Calculated properties

Formula	Symmetry	Theory	E_form [eV atom⁻¹]
Ru3Se5F2	No. 4	r²SCAN+rVV10	-0.85